Relaxed structures from a DFT study of Na on Zn's site at the perfect screw dislocation in ZnTe (F-43m)

They can include metastable forms and reference structures, such as a clean host or a free molecule. Learned potentials proposed many of the starting structures, and made any amorphous part.

The defect in the dipole's cell (NaTe288Zn287, net moment 1 μB), relaxed in r2SCAN:
576
Lattice="22.9788 -21.1906 2.1604 22.2197 21.1906 -2.162 0 0 17.2967" pbc="T T T"
Zn 32.446 11.054 -1.008
Te 14.887 10.106 -0.902
Zn 29.93 7.574 -0.761
Te 29.931 10.217 -0.779
Zn 17.39 10.977 -0.717
Te 17.385 13.621 -0.729
Zn 27.395 14.597 -0.662
Te 19.933 6.579 -0.567
Te 27.442 6.669 -0.566
Te 22.414 10.139 -0.607
Zn 24.906 11.047 -0.623
Te 24.9 13.697 -0.583
Zn 19.875 14.522 -0.592
Zn 22.422 7.491 -0.523
Te 19.857 17.168 -0.453
Zn 19.961 3.931 -0.368
Zn 27.459 4.026 -0.386
Zn 22.334 18.084 -0.394
Te 24.985 3.103 -0.293
Te 22.244 20.728 -0.113
Na 35.906 0.21 0.021
Te 22.619 -0.467 0.063
Zn 17.654 0.38 0.062
Zn 25.078 0.468 0.051
Te 15.21 -0.55 0.159
Te 29.962 -0.428 0.171
Zn 22.706 -3.11 0.34
Te 6.11 3.158 0.339
Te 27.729 -3.945 0.443
Zn 38.746 3.901 0.549
Zn 15.23 -3.168 0.566
Zn 30.245 -3.088 0.552
Zn 8.558 4.107 0.637
Te 32.825 -7.467 0.838
Te 8.597 6.73 0.76
Te 35.303 -3.892 0.941
Te 36.268 3.093 0.878
Zn 12.744 -6.667 0.973
Te 12.741 -4.033 0.977
Zn 33.731 7.506 1.025
Te 11.115 10.161 1.007
Zn 35.33 -6.548 1.055
Zn 11.128 7.51 1.12
Te 33.713 10.16 1.114
Zn 13.622 11.03 1.211
Te 10.222 -7.485 1.259
Te 13.69 2.951 1.412
Te 16.162 6.543 1.435
Te 31.196 6.741 1.393
Zn 28.669 11.09 1.408
Zn 16.119 14.505 1.415
Zn 7.664 -3.082 1.546
Zn 37.824 -3.077 1.494
Zn 31.162 4.119 1.546
Te 18.653 10.095 1.462
Te 26.174 10.187 1.532
Zn 21.147 11.001 1.548
Te 28.67 13.739 1.473
Zn 16.174 3.879 1.637
Zn 18.658 7.444 1.567
Zn 26.179 7.539 1.596
Te 21.142 13.65 1.567
Zn 23.631 14.558 1.593
Te 5.153 -3.94 1.662
Te 23.691 6.628 1.653
Te 23.607 17.208 1.742
Te 21.243 3.059 1.832
Te 28.713 3.156 1.807
Zn 23.719 3.983 1.844
Te 7.427 -0.411 1.965
Te 37.946 -0.506 2.055
Zn 40.347 0.382 2.111
Zn 2.478 0.473 2.067
Zn 13.818 0.32 2.219
Zn 21.368 0.424 2.196
Te 18.911 -0.506 2.25
Te 26.318 -0.426 2.261
Zn 28.752 0.542 2.282
Zn 24.082 -17.206 2.449
Zn 9.689 0.699 2.438
Te 21.613 -18.134 2.463
Te 23.974 -3.98 2.527
Zn 18.967 -3.149 2.542
Zn 4.841 4.044 2.515
Te 24.063 -14.56 2.636
Zn 26.46 -3.071 2.569
Te 40.108 3.016 2.614
Zn 19.042 -13.734 2.721
Zn 26.546 -13.642 2.695
Zn 21.525 -10.183 2.728
Te 21.516 -7.534 2.699
Zn 24.004 -6.627 2.68
Te 16.491 -4.059 2.72
Te 19.036 -11.084 2.81
Te 26.549 -10.996 2.75
Te 29.047 -7.444 2.798
Zn 16.503 -6.699 2.833
Te 31.573 -3.908 2.772
Te 9.87 3.259 2.828
Te 16.556 -14.623 2.868
Zn 29.043 -10.09 2.877
Te 34.281 -0.452 2.901
Zn 14.011 -10.204 3.042
Zn 31.559 -6.566 2.956
Zn 35.066 4.045 3.048
Te 14.004 -7.559 3.102
Zn 34.109 -3.055 3.144
Zn 11.5 -3.086 3.17
Te 34.986 6.673 3.172
Te 36.587 -7.51 3.264
Te 12.393 6.59 3.338
Zn 32.448 11.056 3.321
Te 11.643 -0.492 3.445
Te 14.883 10.107 3.409
Zn 8.961 -6.575 3.467
Zn 12.441 3.937 3.459
Te 8.971 -3.916 3.637
Zn 14.904 7.455 3.551
Zn 29.926 7.588 3.582
Te 29.93 10.226 3.553
Zn 17.388 10.97 3.602
Te 17.387 13.616 3.586
Te 39.093 -4.049 3.667
Te 32.49 3.297 3.672
Te 22.414 10.14 3.717
Zn 24.907 11.047 3.702
Te 24.9 13.697 3.742
Zn 19.877 14.514 3.73
Zn 27.396 14.595 3.665
Te 19.933 6.579 3.755
Te 27.44 6.678 3.764
Zn 22.422 7.491 3.801
Zn 3.872 -3.073 3.865
Zn 41.57 -3.149 3.88
Zn 32.312 0.728 3.924
Te 17.482 3.008 3.864
Te 19.863 17.159 3.87
Zn 22.34 18.079 3.929
Te 24.982 3.107 4.035
Zn 19.961 3.932 3.956
Zn 27.451 4.038 3.955
Te 41.581 -0.513 4.24
Te 3.737 -0.426 4.191
Zn 36.496 0.337 4.17
Zn 6.171 0.542 4.183
Te 22.272 20.721 4.234
Zn 44.016 0.433 4.265
Te 22.618 -0.463 4.391
Zn 17.654 0.381 4.387
Zn 25.075 0.472 4.387
Te 15.21 -0.549 4.484
Te 30.061 -0.397 4.469
Te 25.358 -18.082 4.586
Zn 20.348 -17.246 4.67
Te 20.231 -4.021 4.716
Zn 22.709 -3.106 4.667
Te 6.11 3.157 4.663
Zn 22.803 -13.688 4.813
Te 27.756 -3.929 4.764
Zn 38.772 3.866 4.831
Te 20.32 -14.598 4.857
Te 27.815 -14.508 4.858
Te 22.795 -11.041 4.885
Zn 25.284 -10.131 4.905
Te 25.28 -7.483 4.855
Zn 20.255 -6.667 4.859
Zn 27.776 -6.581 4.933
Zn 15.229 -3.167 4.891
Zn 30.272 -3.07 4.869
Zn 17.776 -10.212 4.99
Te 17.767 -7.567 4.985
Zn 8.558 4.104 4.961
Zn 15.295 -13.729 5.067
Zn 30.3 -13.601 5.057
Te 30.309 -10.963 5.064
Te 36.287 2.954 5.073
Te 8.595 6.726 5.084
Te 15.276 -11.08 5.176
Te 32.823 -7.479 5.163
Zn 32.826 -10.128 5.287
Zn 12.744 -6.664 5.299
Te 12.74 -4.031 5.302
Te 11.113 10.151 5.332
Zn 35.344 -6.639 5.411
Te 35.343 -4.005 5.355
Zn 11.126 7.503 5.444
Zn 33.716 7.532 5.382
Te 33.708 10.175 5.455
Zn 13.629 10.992 5.545
Te 10.222 -7.483 5.585
Te 13.688 2.95 5.735
Te 31.195 6.723 5.724
Zn 28.669 11.087 5.743
Zn 16.125 14.485 5.735
Zn 37.838 -3.154 5.817
Te 16.159 6.543 5.756
Te 18.651 10.091 5.783
Te 28.669 13.736 5.802
Zn 7.663 -3.082 5.872
Zn 31.174 4.094 5.867
Zn 18.656 7.44 5.89
Zn 26.176 7.542 5.927
Te 26.172 10.189 5.86
Zn 21.144 10.998 5.872
Te 21.14 13.647 5.893
Zn 23.63 14.555 5.918
Te 5.152 -3.942 5.988
Zn 16.172 3.879 5.96
Te 23.688 6.63 5.979
Te 28.718 3.153 6.131
Te 23.606 17.204 6.07
Te 21.241 3.061 6.158
Zn 23.717 3.985 6.174
Te 37.828 -0.544 6.282
Te 7.422 -0.412 6.292
Zn 40.269 0.38 6.393
Zn 2.5 0.474 6.4
Zn 13.816 0.319 6.543
Zn 21.366 0.426 6.523
Te 18.91 -0.505 6.575
Te 26.35 -0.423 6.574
Zn 28.8 0.535 6.587
Te 21.634 -18.126 6.792
Zn 24.099 -17.198 6.778
Te 23.983 -3.978 6.849
Zn 9.685 0.695 6.765
Zn 4.845 4.044 6.842
Zn 18.965 -3.148 6.866
Zn 26.471 -3.069 6.889
Te 40.084 3.002 6.931
Te 24.07 -14.554 6.963
Zn 19.036 -13.749 7.045
Zn 26.552 -13.638 7.021
Te 21.518 -7.537 7.022
Zn 24.007 -6.626 7.003
Te 16.49 -4.059 7.045
Te 19.033 -11.095 7.134
Te 26.551 -10.993 7.076
Zn 21.523 -10.187 7.053
Te 29.049 -7.444 7.123
Te 31.573 -3.913 7.098
Te 16.545 -14.655 7.184
Zn 29.045 -10.09 7.202
Zn 16.503 -6.698 7.16
Te 34.24 -0.472 7.211
Te 9.867 3.256 7.154
Zn 31.562 -6.569 7.281
Zn 14.011 -10.2 7.373
Te 14.003 -7.557 7.429
Zn 35.048 3.915 7.358
Zn 11.499 -3.087 7.497
Zn 34.107 -3.065 7.493
Te 34.991 6.576 7.464
Te 36.601 -7.557 7.611
Te 12.392 6.584 7.663
Te 14.886 10.091 7.745
Zn 32.441 11.058 7.659
Zn 8.96 -6.578 7.795
Te 11.641 -0.494 7.77
Zn 12.439 3.932 7.784
Zn 14.905 7.442 7.881
Zn 29.932 7.559 7.919
Te 29.93 10.205 7.883
Zn 17.39 10.96 7.927
Te 17.388 13.602 7.91
Te 39.105 -4.069 7.986
Te 8.971 -3.918 7.963
Te 32.481 3.241 8.002
Te 22.409 10.14 8.043
Zn 24.902 11.047 8.028
Zn 27.393 14.596 7.989
Te 19.928 6.581 8.081
Te 27.438 6.671 8.091
Zn 22.418 7.492 8.127
Te 24.898 13.696 8.067
Zn 19.875 14.513 8.056
Zn 41.577 -3.155 8.203
Zn 3.87 -3.075 8.191
Te 17.479 3.009 8.189
Te 19.857 17.158 8.197
Zn 19.957 3.933 8.282
Zn 27.457 4.03 8.285
Zn 22.333 18.078 8.255
Zn 32.327 0.669 8.362
Te 24.985 3.103 8.358
Te 41.53 -0.516 8.524
Te 3.739 -0.43 8.528
Zn 36.4 0.329 8.503
Zn 6.172 0.54 8.514
Zn 43.979 0.423 8.577
Te 22.236 20.719 8.555
Te 22.627 -0.464 8.709
Zn 17.651 0.381 8.711
Zn 25.09 0.466 8.701
Te 15.208 -0.551 8.808
Te 30.043 -0.419 8.801
Te 25.363 -18.083 8.915
Zn 20.337 -17.262 8.99
Te 20.228 -4.026 9.037
Zn 22.706 -3.108 8.984
Te 6.108 3.154 8.991
Zn 22.794 -13.697 9.137
Te 27.749 -3.939 9.087
Te 20.31 -14.613 9.181
Te 27.815 -14.509 9.184
Te 22.788 -11.049 9.21
Zn 25.278 -10.138 9.229
Te 25.274 -7.49 9.179
Zn 20.25 -6.674 9.181
Zn 15.228 -3.168 9.217
Zn 30.268 -3.085 9.2
Zn 38.753 3.849 9.161
Zn 17.767 -10.226 9.313
Te 17.762 -7.579 9.308
Zn 27.769 -6.588 9.257
Zn 8.556 4.101 9.287
Zn 15.283 -13.761 9.386
Zn 30.3 -13.605 9.382
Te 30.307 -10.968 9.388
Te 36.274 2.927 9.417
Te 8.593 6.722 9.409
Te 15.268 -11.108 9.497
Te 32.818 -7.489 9.489
Zn 32.824 -10.136 9.612
Zn 12.742 -6.667 9.627
Te 12.739 -4.034 9.628
Zn 35.341 -6.669 9.74
Te 35.349 -4.041 9.675
Zn 33.72 7.474 9.684
Te 11.111 10.144 9.656
Zn 11.125 7.497 9.769
Te 33.71 10.13 9.768
Te 10.219 -7.484 9.916
Zn 13.625 10.985 9.875
Zn 37.838 -3.188 10.134
Te 13.688 2.95 10.062
Te 16.159 6.541 10.087
Te 31.203 6.667 10.053
Te 18.648 10.094 10.115
Zn 28.664 11.089 10.059
Te 28.667 13.737 10.124
Zn 16.124 14.465 10.059
Zn 7.662 -3.083 10.197
Zn 31.207 4.022 10.245
Zn 18.655 7.443 10.218
Te 26.169 10.185 10.183
Zn 21.142 10.999 10.199
Te 21.137 13.648 10.219
Zn 23.627 14.556 10.243
Te 5.152 -3.941 10.313
Zn 16.172 3.878 10.287
Te 23.685 6.626 10.302
Zn 26.173 7.537 10.251
Te 23.603 17.205 10.394
Te 37.83 -0.579 10.531
Te 21.24 3.058 10.48
Te 28.721 3.138 10.457
Zn 23.717 3.981 10.495
Te 7.427 -0.413 10.618
Zn 40.261 0.368 10.71
Zn 2.47 0.468 10.725
Zn 21.366 0.421 10.839
Te 18.909 -0.509 10.896
Te 26.342 -0.43 10.897
Zn 13.817 0.319 10.869
Zn 28.798 0.521 10.919
Te 21.618 -18.136 11.116
Zn 24.088 -17.207 11.101
Zn 9.688 0.697 11.092
Te 23.967 -3.986 11.169
Zn 18.964 -3.153 11.188
Zn 26.451 -3.075 11.203
Zn 4.834 4.037 11.167
Te 24.062 -14.563 11.287
Zn 26.544 -13.645 11.345
Te 21.509 -7.545 11.345
Zn 23.998 -6.634 11.325
Te 40.07 2.989 11.258
Zn 19.025 -13.761 11.37
Te 26.545 -11 11.399
Zn 21.514 -10.195 11.376
Te 29.042 -7.452 11.446
Te 16.489 -4.066 11.368
Te 31.569 -3.918 11.424
Te 34.194 -0.456 11.415
Te 16.535 -14.672 11.508
Te 19.024 -11.107 11.458
Zn 29.04 -10.097 11.526
Zn 16.499 -6.707 11.483
Te 9.869 3.258 11.479
Zn 31.554 -6.569 11.604
Zn 14.005 -10.22 11.693
Zn 34.969 3.891 11.745
Te 14 -7.573 11.751
Zn 11.499 -3.087 11.821
Zn 34.114 -3.04 11.774
Te 34.982 6.552 11.79
Te 36.595 -7.567 11.944
Te 12.392 6.587 11.99
Zn 32.445 11.045 11.967
Zn 8.957 -6.575 12.121
Te 11.643 -0.494 12.096
Zn 12.441 3.935 12.11
Te 14.885 10.099 12.077
Zn 14.905 7.449 12.209
Zn 29.927 7.57 12.214
Te 29.929 10.211 12.195
Te 17.383 13.616 12.249
Te 39.103 -4.097 12.3
Te 8.97 -3.917 12.288
Zn 17.388 10.973 12.259
Zn 27.392 14.597 12.312
Te 32.471 3.067 12.367
Te 19.93 6.579 12.406
Te 27.439 6.665 12.409
Te 22.41 10.139 12.367
Zn 24.903 11.047 12.351
Te 24.897 13.697 12.391
Zn 19.872 14.518 12.381
Zn 41.563 -3.155 12.529
Zn 3.867 -3.075 12.515
Te 17.481 3.006 12.514
Zn 22.419 7.491 12.451
Te 19.851 17.162 12.523
Zn 19.959 3.931 12.605
Zn 27.46 4.02 12.607
Zn 22.328 18.078 12.579
Te 24.984 3.1 12.68
Te 3.734 -0.429 12.844
Zn 36.387 0.202 12.754
Zn 6.168 0.541 12.834
Te 41.481 -0.522 12.864
Zn 43.935 0.412 12.907
Te 22.241 20.72 12.865
Te 22.616 -0.47 13.031
Zn 17.654 0.379 13.034
Zn 25.075 0.463 13.015
Te 15.21 -0.552 13.132
Te 30.039 -0.429 13.109
Zn 32.511 0.414 13.12
Te 25.349 -18.089 13.241
Zn 20.321 -17.272 13.317
Zn 22.704 -3.114 13.31
Te 6.108 3.156 13.313
Te 20.225 -4.031 13.362
Te 27.712 -3.96 13.402
Te 20.3 -14.622 13.506
Te 27.809 -14.516 13.508
Zn 22.785 -13.706 13.461
Te 22.779 -11.058 13.534
Te 25.259 -7.502 13.502
Zn 20.246 -6.679 13.506
Zn 15.229 -3.17 13.539
Zn 30.206 -3.078 13.49
Zn 38.738 3.842 13.497
Zn 17.76 -10.235 13.638
Zn 25.269 -10.149 13.552
Te 17.759 -7.586 13.632
Zn 27.753 -6.606 13.576
Zn 8.556 4.105 13.611
Zn 15.274 -13.78 13.713
Zn 30.294 -13.611 13.706
Te 30.301 -10.975 13.713
Te 36.28 2.882 13.741
Te 8.595 6.727 13.733
Te 15.263 -11.122 13.821
Te 32.806 -7.499 13.811
Zn 32.819 -10.143 13.934
Zn 12.742 -6.67 13.947
Te 12.74 -4.037 13.95
Te 35.331 -4.029 13.972
Zn 33.722 7.492 13.995
Te 11.113 10.155 13.982
Zn 35.32 -6.657 14.059
Zn 11.126 7.506 14.094
Te 33.712 10.146 14.087
Te 10.221 -7.492 14.232
Zn 13.623 11.012 14.201
Zn 37.845 -3.182 14.427
Te 13.69 2.95 14.386
Te 16.161 6.542 14.412
Te 31.196 6.71 14.352
Te 18.652 10.095 14.439
Zn 28.667 11.088 14.379
Te 28.669 13.737 14.445
Zn 16.121 14.512 14.395
Zn 7.661 -3.081 14.521
Zn 31.199 4.081 14.468
Zn 18.657 7.444 14.542
Te 26.172 10.186 14.504
Zn 21.144 11.002 14.523
Te 21.139 13.65 14.543
Te 5.151 -3.94 14.636
Zn 16.174 3.878 14.611
Te 23.689 6.626 14.625
Zn 26.177 7.538 14.569
Zn 23.628 14.559 14.567
Te 23.603 17.208 14.717
Te 21.241 3.057 14.804
Te 28.73 3.133 14.776
Zn 23.717 3.98 14.817
Te 37.695 -0.638 14.868
Te 7.425 -0.411 14.94
Zn 40.115 0.329 15.04
Zn 2.474 0.47 15.042
Te 18.91 -0.509 15.222
Te 26.314 -0.436 15.217
Zn 13.818 0.319 15.192
Zn 21.367 0.421 15.165
Zn 28.762 0.497 15.198
Te 21.598 -18.144 15.445
Zn 24.069 -17.216 15.427
Te 33.762 -0.45 15.382
Zn 9.688 0.698 15.413
Te 23.967 -3.989 15.498
Zn 18.965 -3.152 15.513
Zn 26.453 -3.08 15.533
Zn 4.838 4.043 15.489
Te 24.053 -14.571 15.611
Te 40.034 2.975 15.603
Zn 19.021 -13.764 15.696
Zn 26.536 -13.655 15.669
Te 26.534 -11.012 15.723
Zn 21.512 -10.197 15.702
Te 21.508 -7.547 15.67
Zn 23.996 -6.637 15.651
Te 16.49 -4.064 15.692
Te 31.463 -3.98 15.725
Te 16.532 -14.676 15.836
Te 19.023 -11.109 15.783
Te 29.015 -7.475 15.77
Zn 16.5 -6.704 15.805
Te 9.87 3.259 15.802
Zn 29.027 -10.115 15.851
Zn 31.526 -6.621 15.931
Zn 14.007 -10.214 16.013
Zn 33.929 -3.039 15.951
Zn 35.088 3.925 16.03
Te 14.002 -7.568 16.073
Zn 11.499 -3.087 16.142
Te 34.99 6.591 16.105
Te 36.594 -7.533 16.264
Te 12.394 6.59 16.312
Zn 8.96 -6.578 16.438
Te 11.643 -0.494 16.417
Zn 12.441 3.937 16.433
Zn 14.905 7.454 16.53
Te 8.971 -3.919 16.609
Te 39.084 -4.044 16.653
Te 32.471 3.306 16.656
Zn 3.868 -3.073 16.837
Zn 32.126 0.763 16.834
Te 17.483 3.007 16.838
Zn 41.56 -3.143 16.856
Te 41.495 -0.504 17.153
Te 3.735 -0.427 17.165
Zn 43.95 0.42 17.211
Zn 6.169 0.543 17.157
Te 25.354 -18.086 17.56
Zn 20.288 -17.287 17.647
Te 20.227 -4.026 17.687
Te 20.297 -14.628 17.831
Te 27.814 -14.509 17.831
Zn 22.781 -13.709 17.785
Te 25.264 -7.497 17.829
Zn 20.25 -6.673 17.831
Te 22.781 -11.058 17.858
Zn 25.271 -10.145 17.878
Zn 27.758 -6.595 17.907
Zn 15.283 -13.756 18.037
Zn 30.3 -13.6 18.031
Te 30.311 -10.962 18.037
Zn 17.768 -10.223 17.961
Te 17.762 -7.576 17.956
Te 15.269 -11.101 18.145
Zn 32.831 -10.119 18.26
